Calculated properties

r2SCAN+rVV10 run on Cl/Cu(111) with 1.5 Cl atoms nm⁻² adsorbed on the originally clean surface, 0.66 nm² cell (remark: from a provisional projection) finished: mean Cl-Cu ICOHP (added Cl bonded to 3 Cu, in an fcc hollow) = -1.24 eV, mean Cl-Cu bond order ICOBI (added Cl bonded to 3 Cu, in an fcc hollow) = 0.16